First-principles data

We ran r²SCAN on magnesium zinc oxide (MgZnO2) (Pmc21, orthorhombic) and found that its formation energy from the elements is -2.25 eV/atom.

We ran revTPSS on yttrium indium silicide (Y2InSi2) (P4/mbm, tetragonal) and found that its formation energy from the elements is -0.80 eV/atom.

When Ga2BeGeN4 (Pmn21, orthorhombic) is calculated with r²SCAN, the formation energy from the elements is -0.69 eV/atom.

We ran r²SCAN on GaBe2IrRuGe (P4mm, tetragonal) and found that its formation energy from the elements is -0.38 eV/atom.

When nickel gallium silicide (Ni12Ga6Si) (R-3, rhombohedral) is calculated with r²SCAN, the formation energy from the elements is -0.29 eV/atom.

When Ti2Mg3Sc2B12N (R3m, rhombohedral) is calculated with r²SCAN, the formation energy from the elements is -0.75 eV/atom.

We ran r²SCAN on CsGeSb (Pnma) and found that its formation energy from the elements is -0.37 eV/atom.

We ran GGA-PBEsol on Mg4HfSn(CN2)2N4 (P2/m) and found that its formation energy from the elements is -0.78 eV/atom.